Relaxed structures from a DFT study of gaseous BPhCl2; name: dichloro(phenyl)borane

They can include metastable forms and fragments. An ion may have rearranged or come apart. Learned potentials proposed many of the starting structures.

The neutral form of BPhCl2 (1 B, 6 C, 2 Cl and 5 H atoms, singlet), relaxed in ωB97X-D3(BJ):
14
pbc="F F F"
B 0.065 2.021 -1.247
C 1.088 -0.215 -0.493
C 1.051 -1.401 0.238
C -0.054 -1.688 1.042
C -1.122 -0.79 1.114
C -1.082 0.395 0.382
C 0.023 0.704 -0.435
H 1.953 0.007 -1.121
H 1.886 -2.105 0.181
H -0.084 -2.618 1.617
H -1.987 -1.015 1.744
H -1.918 1.096 0.44
Cl 1.433 2.43 -2.268
Cl -1.253 3.178 -1.194

The cation of BPhCl2 (1 B, 6 C, 2 Cl and 5 H atoms, charge +1, doublet), relaxed in ωB97X-D3(BJ):
14
pbc="F F F"
B -0.515 2.178 -0.998
C 1.008 0.093 -0.634
C 1.318 -1.197 -0.045
C 0.43 -1.81 0.829
C -0.762 -1.151 1.12
C -1.065 0.139 0.528
C -0.184 0.77 -0.352
H 1.736 0.541 -1.318
H 2.267 -1.676 -0.304
H 0.658 -2.78 1.275
H -1.491 -1.598 1.803
H -2.014 0.62 0.786
Cl 0.617 2.901 -2.086
Cl -2.002 2.968 -0.605

The anion of BPhCl2 (1 B, 6 C, 2 Cl and 5 H atoms, charge -1, doublet), relaxed in ωB97X-D3(BJ):
14
pbc="F F F"
B -0.517 2.094 -0.957
C 1.036 0.069 -0.642
C 1.333 -1.161 -0.077
C 0.442 -1.792 0.818
C -0.767 -1.13 1.124
C -1.075 0.1 0.568
C -0.19 0.772 -0.351
H 1.749 0.529 -1.333
H 2.28 -1.651 -0.333
H 0.682 -2.764 1.261
H -1.478 -1.597 1.817
H -2.022 0.584 0.827
Cl 0.585 2.955 -2.119
Cl -2.058 2.994 -0.605

The neutral form of BPhCl (1 B, 6 C, 1 Cl and 5 H atoms, doublet), relaxed in ωB97X-D3(BJ):
13
pbc="F F F"
B 1.311 -0.819 2.108
C 1.069 -0.722 -0.431
C 0.417 -0.317 -1.595
C -0.743 0.456 -1.506
C -1.252 0.826 -0.258
C -0.599 0.421 0.904
C 0.573 -0.36 0.837
H 1.977 -1.328 -0.493
H 0.811 -0.604 -2.574
H -1.256 0.775 -2.419
H -2.16 1.431 -0.194
H -0.995 0.709 1.882
Cl 0.846 -0.468 3.74

The cation of BPhCl (1 B, 6 C, 1 Cl and 5 H atoms, charge +1, singlet), relaxed in ωB97X-D3(BJ):
13
pbc="F F F"
B 1.022 -0.618 2.174
C 1.031 -0.684 -0.315
C 0.451 -0.332 -1.523
C -0.722 0.436 -1.534
C -1.329 0.863 -0.346
C -0.767 0.523 0.875
C 0.423 -0.256 0.898
H 1.945 -1.283 -0.298
H 0.906 -0.652 -2.463
H -1.173 0.709 -2.493
H -2.243 1.461 -0.38
H -1.235 0.852 1.806
Cl 1.691 -1.02 3.597

The anion of BPhCl (1 B, 6 C, 1 Cl and 5 H atoms, charge -1, singlet), relaxed in ωB97X-D3(BJ):
13
pbc="F F F"
B -0.553 -1.239 2.347
C 1.024 -0.013 0.626
C 1.241 0.721 -0.541
C 0.186 0.973 -1.427
C -1.09 0.49 -1.113
C -1.306 -0.208 0.078
C -0.256 -0.494 0.973
H 1.868 -0.229 1.291
H 2.248 1.088 -0.775
H 0.355 1.541 -2.348
H -1.927 0.678 -1.795
H -2.318 -0.538 0.339
Cl 0.529 -2.77 2.344
